| crystal | space group | system | functional | result |
|---|---|---|---|---|
| LiSbO2 | P4/nmm | - | HSE06 | hole mass (harmonic mean over directions) 0.475 m_e |
| MgAu5Ag2 | C2/m | V_Mg^{0} center, 32-atom supercell | LDA | density of states within about 0.4 eV of the Fermi level 0.290 states/eV per atom |